{"formula": "gas-phase ion-pair formation e⁻ + HNEt2 → NHEt⁺ (rearranged) + C2H5⁻ + e⁻", "case": "parent molecule: diethylamine", "xc": "B2GP-PLYP-D3(BJ)//ωB97X-D3(BJ)", "remark": "not checked against measurements", "thermochemical threshold at 0 K [eV]": 9.00}
{"formula": "anatase (TiO₂)", "case": "Re_{Ti} defect", "xc": "HSE06", "minimum Re–O interatomic distance in charge state 0 [Å]": 1.98, "rhenium displacement from the lattice site in the 0 charge state [Å]": 0.01}
{"formula": "sodium–zinc neutral-atom pair in isolation", "case": "lowest-energy electronic solution found, vs. two non-interacting atoms", "xc": "scalar-relativistic ωB97M-V", "remark": "not checked against measurements", "interaction potential at an internuclear distance of 1.6 Å [eV]": 5.997, "interaction potential at an internuclear distance of 1.8 Å [eV]": 3.332, "interaction potential at an internuclear distance of 2 Å [eV]": 1.826, "interaction potential at an internuclear distance of 2.2 Å [eV]": 0.953, "interaction potential at an internuclear distance of 2.4 Å [eV]": 0.455, "interaction potential at an internuclear distance of 2.6 Å [eV]": 0.182}
{"formula": "Si(100)-(2×1), with one OH and one H on each dimer, and every OH on the same side of the row", "case": "band of the antisymmetric C-H stretch of CH2 bonded to C and N (mixed with the antisymmetric C-H stretch of CH3 bonded to N; the higher in wavenumber of 2 such; one mode per cell) at the reacting site after the step O-H* + Hf(NEtMe)4 → O-Hf(NEtMe)3* + HNEtMe, 1.2 nm² cell", "xc": "PBEsol", "remark": "not checked against measurements; the product may have lower forms; rough, from few k-points", "sum of the two in-plane components of the infrared intensity per cell [km/mol]": 25}
{"formula": "amorphous mixed oxide of indium, gallium and zinc in the atomic proportions 2:1:2", "case": "O atom (neighbours Ga at 1.84 Å (which has 3 O), Zn at 2.01 Å (4 O), In at 2.23 Å (5 O), Ga at 2.31 Å (5 O); 2.82 Å from the defect) at an O vacancy (charge +1; the missing O was bonded to 2 Ga and 1 Zn; nearest metals Ga at 1.6 Å, Ga at 1.9 Å, Zn at 2.1 Å, Zn at 3.0 Å and In at 3.2 Å)", "xc": "HSE06 on r²SCAN geometries", "remark": "a learned potential made the glass; this form is never the stable one in HSE06", "s-orbital spin population in the atom's PAW sphere [electrons]": 0.005, "spin-up minus spin-down p occupancy of the atom's PAW sphere [electrons]": 0.048}
{"formula": "reduced-density amorphous InGaZnO₄ (ρ = 5.24 g cm⁻³)", "case": "Zn atom (neighbours O at 1.90, 1.93 and 2.13 Å; nearest metal Ga at 2.75 Å; 1.7 Å from the defect) at an O vacancy (charge +1; the missing O was bonded to 1 In and 2 Zn; nearest metals Zn at 1.7 Å, In at 2.2 Å, Zn at 2.3 Å, Zn at 3.7 Å and In at 4.0 Å)", "xc": "HSE06 on r²SCAN geometries", "remark": "a learned potential made the glass; this form is never the stable one in HSE06", "s-orbital spin population in the atom's PAW sphere [electrons]": 0.036, "spin-up minus spin-down p occupancy of the atom's PAW sphere [electrons]": 0.041, "net spin of d character in the atom's projector augmented-wave sphere [electrons]": 0.006}
{"formula": "beta-Si₃N₄", "case": "Tiᵢ defect, charge +1, spin 3/2, about S6 symmetry, nucleus: N with 3 Si at 1.71 to 1.73 Å, 4.46 Å from the atom with the most spin, mean of 6 alike", "xc": "HSE06", "nitrogen-14 hyperfine interaction tensor eigenvalue closest to zero [MHz]": 0.40, "intermediate-magnitude principal value of the ¹⁴N hyperfine tensor [MHz]": 0.40, "A(¹⁴N) principal value (largest in magnitude) [MHz]": 0.69, "core polarisation term of the ¹⁴N isotropic HFCC [MHz]": -0.03}
{"formula": "reaction COOH* → CO* + OH* on Ni-terminated δ-Ni₂Si(100) (axes b < a < c)", "xc": "harmonic transition-state theory on optB88-vdW//rev-vdW-DF2", "remark": "the same calculation in rev-vdW-DF2 missed its lab check on barriers", "log₁₀ of the forward rate constant kf (s⁻¹) at 200 °C": 12.2, "log₁₀ of the forward rate constant kf (s⁻¹) at 300 °C": 12.5, "log₁₀ of the forward rate constant kf (s⁻¹) at 400 °C": 12.7, "log10 of the backward rate constant in site⁻¹ s⁻¹ at 300 °C and unit coverages": 2.3}
{"formula": "elementary step cyclo[C(C)CHCHCHCH]* + O* -> cyclo[C(C)CCHCHCH]* + OH* on the Ru(0001) surface", "xc": "harmonic transition-state theory on optB88-vdW//rev-vdW-DF2", "remark": "the same calculation in rev-vdW-DF2 missed its lab check on barriers", "lg(kf/s⁻¹) at 200 °C, site-normalised, unit coverages": -5.4, "lg(kf/s⁻¹) at 300 °C, site-normalised, unit coverages": -2.2, "lg(kf/s⁻¹) at 400 °C, site-normalised, unit coverages": 0.2, "log10 of the backward rate constant in site⁻¹ s⁻¹ at 300 °C and unit coverages": 6.1}
{"formula": "amorphous In-Ga-Zn oxide (In:Ga:Zn = 1:2:1)", "case": "O atom (of a hydroxyl; neighbours Ga at 1.90 Å (which has 4 O), Ga at 1.97 Å (5 O); H at 0.971 Å; 0.97 Å from the defect) at interstitial H (charge +1; as a hydroxyl; nearest metals Ga at 2.4 Å, Ga at 2.4 Å, Zn at 2.4 Å, Ga at 2.7 Å and Zn at 2.8 Å), 1 eV broadening, energy scale calibrated to ZnO's measured peak", "xc": "LAK with a full core hole on r²SCAN geometries", "remark": "not checked against measurements; a learned potential made the glass", "height of the only peak in the O K-edge absorption cross-section [Mb]": 1.70}
{"formula": "one Li atom on free-standing monolayer 1H-MoS2 with O in place of one S of the upper face", "xc": "rev-vdW-DF2 on r²SCAN+rVV10 geometries", "remark": "the same calculation in r2SCAN+rVV10 missed its lab check", "binding strength at the deepest site, measured from the isolated atom (positive if bound) [eV]": 2.15, "ΔETS for atom permeation, referenced to the gas-phase atom [eV]": 2.97, "ΔE at the most stable site, relative to an adatom on the defect-free sheet [eV]": -0.43, "energy at the through-sheet saddle point with respect to an adatom on the defect-free sheet [eV]": 4.69}
{"formula": "zirconium–tellurium neutral-atom pair in isolation", "case": "head-on impact, CM-frame energies, lowest electronic state obtained", "xc": "scalar-relativistic PBE0", "remark": "not checked against measurements", "closest-approach distance at 1 eV [Å]": 1.985, "closest-approach distance at 3 eV [Å]": 1.920, "closest-approach distance at 10 eV [Å]": 1.769, "closest-approach distance at 30 eV [Å]": 1.543, "closest-approach distance at 100 eV [Å]": 1.238, "closest-approach distance at 300 eV [Å]": 0.957}